DFT results

r2SCAN+rVV10 gives K2S2O7 (C2/c, #15) a net magnetization of 0.00 μ_B/atom.